Simulation summary

Ag3O in P-31m by DFT-r2SCAN -> ρ_calc 9.24 g/cm^3, energy relative to competing phases -15 meV/atom, atomisation energy per atom 2.98 eV/atom, density of states at the Fermi level 0.14 per eV per atom
Ba3As2O8 in R-3m by r²SCAN+rVV10 -> ρ_calc 5.67 g/cm^3, energy relative to competing phases -184 meV/atom, atomisation energy per atom 5.33 eV/atom [measured: density = 5.6 g/cm³ (trigonal)]
Nb5Ta3 in P4/mmm by DFT-r2SCAN -> ρ_calc 11.59 g/cm^3, energy relative to competing phases 7 meV/atom, atomisation energy per atom 7.00 eV/atom, density of states at the Fermi level 1.40 per eV per atom
Zn4CdTe4S in Imm2 by r²SCAN+rVV10 -> ρ_calc 5.56 g/cm^3, energy relative to competing phases 28 meV/atom, atomisation energy per atom 2.71 eV/atom
rock-salt NbC in Fm-3m, no spin by DFT-r2SCAN -> ρ_calc 7.74 g/cm^3, atomisation energy per atom 7.65 eV/atom, density of states at the Fermi level 0.35 per eV per atom [measured: NbC (Fm-3m): density = 7.788 g/cm³; NbC (cubic, Fm-3m): cohesive energy = 8.17 eV per atom (atomization energy from thermochemical data at 298 K)]
MoMg3O6 in R3 by DFT-r2SCAN -> ρ_calc 4.22 g/cm^3, energy relative to competing phases 43 meV/atom, atomisation energy per atom 5.42 eV/atom
CuLaI in C2/m by r²SCAN+rVV10 -> ρ_calc 5.94 g/cm^3, energy relative to competing phases 10 meV/atom, atomisation energy per atom 4.19 eV/atom, density of states at the Fermi level 0.25 per eV per atom
Tm3RhGe2 in Pnma by DFT-r2SCAN -> ρ_calc 9.56 g/cm^3, energy relative to competing phases 26 meV/atom, density of states at the Fermi level 0.37 per eV per atom
IrSb6O12 in R-3 by DFT-r2SCAN -> ρ_calc 6.13 g/cm^3, energy relative to competing phases 213 meV/atom, atomisation energy per atom 4.18 eV/atom
alpha-Sb2Te3 by optB86b-vdW -> ρ_calc 6.38 g/cm^3, energy relative to competing phases -31 meV/atom, density of states at the Fermi level 0.00 per eV per atom [measured: density = 6.44 g/cm³ (298 K)]
Te in Pm-3m, no spin by r²SCAN+D4 -> ρ_calc 6.63 g/cm^3, density of states at the Fermi level 0.543 per eV per atom [measured: Te (trigonal, P3121): density = 6.2 g/cm³]
BiSc2Te in R-3m by DFT-r2SCAN -> ρ_calc 6.72 g/cm^3, energy relative to competing phases 45 meV/atom, atomisation energy per atom 4.22 eV/atom, density of states at the Fermi level 0.56 per eV per atom